1. c-HfO₂ (111) slab in vacuum (Fm-3m, 5 cation layers), with 4 H2O taken up on each face per 44 Å² cell: r2SCAN+rVV10 (remark: not checked against measurements; the film left that phase as it relaxed, and what it became depends on the search) surface relaxation of the metal-layer spacing d_1,2 compared with the bulk crystal (first layer outermost, mean of both surfaces) 4.6 %, surface relaxation of the metal-layer spacing d_2,3 compared with the bulk crystal (first layer outermost, mean of both surfaces) 3.5 %
2. freestanding Hf₀.₅Zr₀.₅O₂ membrane with (010) faces and 6 cation layers, derived from the antipolar orthorhombic Pbca polymorph, indexed on a 10.0 × 5.2 × 5.1 Å cell, Hf and Zr in alternate planes, at -3% biaxial strain, bare: r2SCAN+rVV10 (remark: this method missed its lab check) surface relaxation of the metal-layer spacing d_1,2 compared with the bulk crystal (first layer outermost, mean of both surfaces) 0.3 %